First-principles data

crystal & space group & theory & r2SCAN Boltzmann-transport lattice thermal conductivity κ$_l$ along the best-conducting direction at 300 K [W/m·K] \\
\hline
CdAg$_2$SiTe$_4$ & I-4, No. 82 & r2SCAN+rVV10 & 0.83 \\